According to LDA, tetragonal Tl₂BeGeTe₄(001) (I4̄2m) (film 16.4 angstroms in thickness) has a VBM depth below vacuum of 4.93 eV.
At the N12 level, Pd_Sc⁰ (4-fold site) in trigonal PdSc₆Si₂ (P31m) (27-atom supercell, elemental reference states) (remark: doubtful: it includes the strain energy of another functional's geometry) shows a ΔE_f of -0.82 eV.
At the HISS level, orthorhombic YBaNO(110) (Pca2₁) (film 10.9 angstroms in thickness) shows a VBM depth below vacuum of 2.82 eV.
At the MS-B86bl level, a freestanding sheet of rhombohedral TiHf₃Te₈ (R3̄m) (layer number N = 1) shows a work function φ of 4.77 eV.
At the r2SCAN+D3(BJ) level, a neutral Mo vacancy (site 1 of 2) in La3MoO6 (R-3) (40-atom cell) (remark: not the ground state) shows a total magnetic moment per cell of 6 Bohr magnetons and a largest on-site spin moment of 1.718 Bohr magnetons.
At the r2SCAN level, V_S⁰ (site 2 of 4) in monoclinic Zn₄HgS₄Se (Cm) (30-atom supercell, elemental reference states) shows a ΔE_f of 1.07 eV.
According to r2SCAN, Ti2Mo2CN (Imm2) has a calculated band-gap energy of 0.00 eV.
At the PBE0@PBE level, vacancy-ordered double perovskite Cs₂TeCl₆(111) (Fm3̄m) (film 6.0 angstroms in thickness) shows an EA of 2.60 eV.
At the r2SCAN level, Pd_Cu in hexagonal CuSrAs (P6₃/mmc) (substitution level 1/8) shows a ΔE_sub of -0.54 eV.
At the PBEsol level, orthorhombic PdTa₅(100) (Cmmm) (film 6.9 angstroms in thickness) shows a mean density of states in a window of roughly ±0.2 eV centred on E_F of 1.191 states/eV per atom.
According to PBEsol, In_Au⁰ in cubic SnInAu (F4̄3m) (24 atoms/cell) (remark: doubtful) has a mean density of states in a window of roughly ±0.4 eV centred on E_F of 0.372 states/eV per atom.
In experiments on undoped CdSe (hexagonal, P63mc), the band gap is 1.7 eV. At the sX-LDA level, Te_Cd in wurtzite CdSe (P6₃mc) (substitution level 1/18) shows a calculated maximum gap around the Fermi energy of 0.778 eV and a calculated E_gap (HOMO-LUMO) of 0.778 eV.